Calculated properties

| formula | space group | functional | absorption of a small sphere in water (400 to 700 nm) [μm²/μm³] | absorption of a small sphere in water (700 to 1350 nm) [μm²/μm³] |
|---|---|---|---|---|
| Zr4GeC3 | P6_3/mmc | DFT-r2SCAN | 16 | 5.5 |
| Zr6C5O | C2/m | DFT-r2SCAN | 14 | 13 |
| Pd6CuGa2 | P4_2/mnm | DFT-r2SCAN | 21 | 4.9 |
| La8In2Bi | C2/m | DFT-r2SCAN | 19 | 4.1 |
| Pt2RhSi | Fmmm | DFT-r2SCAN | 12 | 3.4 |
| LaV2Ge2 | I4/mmm | DFT-r2SCAN | 14 | 4.8 |
| Ba2AuTe2F2 | P-4m2 | r2SCAN+rVV10 | 4.8 | 8.1 |
| La3GeN | P4/mbm | r2SCAN+rVV10 | 15 | 7.4 |
| ScZr2Au | P4mm | DFT-r2SCAN | 17 | 4.1 |
| LaAuZn2 | Cmcm | DFT-r2SCAN | 19 | 5.6 |
| Hf6Ga2B | P-62m | DFT-r2SCAN | 16 | 5.1 |
| YTa3C4 | Cmmm | DFT-r2SCAN | 15 | 11 |
| C12H2AgCl2N4 | P2/c | r2SCAN+rVV10 | 3.5 | 8.5 |
| Rb3LiTl2F9 | P-3m1 | DFT-r2SCAN | 4.1 | 10 |
| Ba2GaSn2 | Amm2 | DFT-r2SCAN | 18 | 6.8 |
| C15 HfNi2 | Fd-3m | DFT-r2SCAN | 14 | 2.4 |